formula, space group, system, theory, remark, result
MoIrO6, "P4/mnc, No. 128", "osmium incorporated on the iridium sublattice, 1 out of 4", DFT (PBEsol), -, a-axis lattice constant 5.311 Å; lattice parameter c 7.510 Å; mean dopant-site bond length (CN = 6) 1.838 Å; volume change per atom 0.075 %
La2SeSO2, "Cmc21, No. 36", -, vdW-DF2, doubtful, m_h* (harmonic average over directions) 0.636 m0